First-principles data

HSEsol gives monoclinic Al31Ge16Te16Tl (space group P2) a calculated bandgap energy of 1.53 eV. r2SCAN+rVV10 predicts that Ca6Mg2Cd (space group P-62m) has a calculated bandgap energy of 0.00 eV.